[r2SCAN+rVV10] individual N2 molecule on an unsupported graphene monolayer containing a single-ring six-vacancy cluster with 6 N_C substitutions on its rim, permeation TS: distance of its centre of mass from the sheet's mid-plane = 0.01 Å, lateral distance of its centre of mass from the defect's centre = 0.00 Å, acute angle between the molecule's axis and the sheet's normal = 0 degrees, Bader charge of the molecule = -0.02 e, shortest distance from the molecule's N to the sheet's N = 2.90 Å, N-N bond length in the molecule = 1.095 Å